Calculated properties

[LAK with a full core hole on r2SCAN geometries] amorphous oxide with a metal composition of In:Ga:Zn = 1:4:1, O atom (neighbours Ga at 1.94 Å (which has 4 O), Ga at 1.95 Å (4 O), Ga at 2.06 Å (5 O), Zn at 2.31 Å (5 O)), melt-quench model no. 1, without defects, 1 eV smearing, energy calibration from the experimental ZnO peak position (remark: not checked against measurements; a learned potential made the glass): O K-edge peak absorption cross section (single peak) = 1.48 Mb
[PBEsol on r2SCAN geometries] an extra Ni atom in amorphous Y2Si2O7, Fermi level at mid-gap (remark: not checked against measurements; a learned potential made the glass): charge state with the lowest formation energy = 1 e
[rev-vdW-DF2] AlH3(N(CH3)3) adsorbed on Al/Sc-terminated Al3Sc(111) precovered with 3.0 (Cp) per nm², A = 2.03 nm² (remark: the surface itself rearranges; may include a further rebuilding of the surface): net Bader charge of the adsorbate = -0.10 e, Δφ on adsorption = -0.46 eV, largest harmonic frequency of the adsorbed species = 3043 cm⁻¹
[r2SCAN] cubic SiC (space group No. 216), interstitial N at the Si core of the 90° Shockley partial, Burgers vector 1/6⟨112⟩, line along ⟨110⟩, glide plane (111), core structure: glide set, with the double-period reconstruction, one defect per 12.3 Å of line (remark: not checked against measurements): charge transition level ε(+1/0) at the dislocation core, relative to the bulk VBM = 1.51 eV, charge transition level ε(+3/+1) in the bulk, relative to the VBM = 0.54 eV, charge transition level ε(+1/0) in the bulk, relative to the VBM = 0.74 eV
[LAK on r2SCAN geometries] amorphous In-Ga-Zn oxide (In:Ga:Zn = 3:1:1), O atom (neighbours In at 2.04 Å (which has 5 O), In at 2.08 Å (5 O), In at 2.11 Å (5 O); 2.85 Å from the defect) at an O vacancy with one H 3.6 Å away (charge -1; as H on metal; the missing O was bonded to 2 In and 1 Zn; the metals nearest to the vacant site are In at 1.6 Å, In at 2.1 Å, In at 2.2 Å, Zn at 2.6 Å and Zn at 3.1 Å) (remark: such values missed their lab check; a learned potential made the glass; it may ionize in a larger cell; metals trap two of the electrons, and in HSE06 such forms are almost never as stable as charge +1): ¹⁷O C_Q = 4.50 MHz, asymmetry ηQ of the quadrupole coupling tensor = 0.61
[r2SCAN with semicore states] amorphous Ga-Zn oxide (Ga:Zn = 1:5), O atom (bonded to 4 Zn at 1.96 to 2.03 Å) (the highest in coupling of 3 such), defect-free, quenched sample 7 (remark: such values missed their lab check; a learned potential made the glass): ¹⁷O C_Q = -2.30 MHz
[RPBE ΔSCF on r2SCAN+rVV10 geometries] pristine C54 TiSi₂(001), C atom (in C3H8N; bonded to 2 H, N and C) of reacted Ti(NEtMe)4 (split into C9H24N3Ti (on Si and Ti) and C3H8N (on Ti)), 0.64 nm⁻² coverage (remark: not checked against measurements; the thin slab distorts; the surface is metastable, as it has a lower form; other products may be lower): core-level C 1s binding-energy shift (relative to C bonded to 2 H, N and C in gaseous Ti(NEtMe)4, after adding the adsorbate-free surface's work function) = -1.54 eV
[PBE0-D3(BJ)/SMD//B3LYP-D4] silicon nitride Si-N scission by OH⁻ with N(CH₃)₄⁺ (aqueous, cluster model Si(NH₂)F₂-NHSiH₃), associative reaction path, 1 M etchant as a preformed complex, 3 added explicit waters (remark: this method missed its lab check; the change with temperature is unreliable; ωB97M-V's Si-N barriers are far below those from measured etch rates): decadic logarithm of the Eyring–Polanyi rate per bond in s⁻¹ at 80 °C with the pre-formed etchant complex at 1 mol dm⁻³ = 5.3
[r2SCAN ΔSCF on r2SCAN+rVV10 geometries] bare Cu(111), C atom (bonded to 3 H and N; one of 6 alike) of intact adsorbed As(NMe2)3, coverage 1.14 per nm² (remark: not checked against measurements): initial-state part of the C 1s shift (relative to C bonded to 3 H and N in gaseous As(NMe2)3, after adding the adsorbate-free surface's work function) = 1.67 eV
[r2SCAN] beta-Si₃N₄, vacancy–hafnium defect pair (V(N)–Hf(Si)), N site with Si coordination number 3 and average bond distance 1.73 Å, supercell moment 0 μB for charge +1, 1 μB for charge 0 (remark: such values missed their lab check): 0 K emission peak width (FWHM) for capture of a CBM electron by the +1 charge state = 0.52 eV, emission linewidth at 0 K for hole capture by the 0 charge state = 0.50 eV
[PBEsol ΔSCF on r2SCAN+rVV10 geometries] α-cristobalite SiO2(101) with 4.9 single silanols per nm², Ni atom (in a molecule with no bond to the surface; bonded to 4 O) of intact adsorbed Ni(acac)2, coverage 0.61 per nm² (remark: its lab check passed, but had no case like this; its calibration, in a metal, may not carry over; functionals disagree widely; less sure for a transition metal in a compound): EB(Ni 2p3/2) (adsorbate-free surface E_vac = 0, calibrated to one experimental line) = 860.15 eV
[TASK on r2SCAN geometries] heavily tellurium-doped β-Ga₂O₃ (C2/m) with dopants occupying 4.17% of the gallium sites (1.6×10²¹ atoms/cm³), charge-neutral periodic doping, site bonded to 6 oxygen atoms, cell fixed to the undoped r2SCAN lattice, dopant site symmetry m, no spin-orbit interaction (remark: not checked against measurements; another form is close in energy, and other methods may prefer it): computed mean energy of the minority-spin Te s level in the gap (above the valence band edge) = 1.46 eV, computed bottom of the minority-spin Te s level in the gap (above the valence band edge) = 1.29 eV, computed top of the minority-spin Te s level in the gap (above the valence band edge) = 1.54 eV, filling of the minority-spin Te s level in the gap = 100 %, share on Te of the minority-spin Te s level in the gap = 26 %
[PBE0-D3(BJ)//ωB97X-D3(BJ)] gas-phase dissociation ZrH(iPr)3 → ZrH(iPr)2 + iPr (remark: not checked against measurements): bond dissociation energy at 0 K = 2.65 eV
[HISS] diamond cubic Si (space group Fd-3m), In on Si's site next to interstitial Ni, net spin 1 μB at charge 0 and 0 μB at charge -1, in a metastable form at charge -1 (remark: such values missed their lab check): 0 K emission peak width (FWHM) for capture of a CBM electron by the 0 charge state = 0.12 eV, emission linewidth at 0 K for hole capture by the -1 charge state = 0.12 eV
[r2SCAN] non-crystalline In-Ga oxide of metal composition In:Ga = 2:1, In atom (bonded to 5 O; to 6 O without the defect; 2.71 Å from the defect) at an O vacancy holding two H (charge +2; as one H on metal and a hydroxyl; the missing O was bonded to 2 In and 2 Ga; nearest metals Ga at 1.8 Å, Ga at 1.9 Å, In at 2.7 Å, In at 3.2 Å and Ga at 3.5 Å) (remark: such values missed their lab check, which had only other elements; a learned potential made the glass; includes a lasting rearrangement of the glass; the sign means little, as η is near 1): ¹¹⁵In NMR quadrupolar coupling parameter C_Q = -199 MHz, asymmetry ηQ of the quadrupole coupling tensor = 0.98
[r2SCAN+rVV10] initially clean Nb(110) after adsorption of 26.1 H atoms per nm², reaction 1/2 H2(g) → H(surface), cell area 0.92 nm² (remark: this method missed its lab check): integral reaction energy at this coverage, averaged from zero coverage = -0.82 eV, mean reaction energy between 19.5 nm⁻² and this coverage = -0.58 eV